Simulation summary

formula & space group & observed & theory & arithmetic mean of the Voigt and Reuss shear moduli [GPa] & VRH-averaged elastic modulus E [GPa] & Voigt-Reuss-Hill Poisson ratio ν_VRH & aggregate compressional wave velocity VP [km/s] & polycrystalline transverse sound velocity [km/s] & Debye temperature from elastic constants [K] \\
\hline
Ga2Te3 & Cc & Ga2Te3 (zinc-blende, F-43m): Debye temperature = 245 K (polycrystal, from elastic constants, sound velocities) & PET-OMAD-S (machine-learned potential) & 19.36 & 46.80 & 0.209 & 3.042 & 1.845 & 194.3 \\